compound & symmetry & method & calculated electronic band gap [eV] \\
\hline
C12H10Cd2N16 & P-1 & HSE & 2.58 \\